Ag1 Au1 Bi4 Cs6 K4 [#12] / HSE06 (remark: doubtful: it includes the strain energy of another functional's geometry) / mixing energy relative to Cs3K2AuBi2 and Cs3K2AgBi2 in the R-3m structure: -0.296 meV atom⁻¹